Calculated properties

Bi2GaSbTe6 [Pm], Pm order with 50% unlike pairs by HSE06 (remark: doubtful: it includes the strain energy of another functional's geometry) => energy per atom referenced to the Pm-ordered phase with 30% unlike pairs -5.750 meV per atom